formula	system	theory	Bader charge of Al (mean over 3 atoms 3.8 Å from the defect's centre) [e]	Bader charge of N (one atom 5.1 Å from the defect's centre) [e]
AlN	gallium incorporated on the aluminum sublattice adjacent to the nitrogen self-interstitial (Ga$_{Al}$–N$_{i}$), in the q = +3 charge state	r²SCAN	2.41	-2.45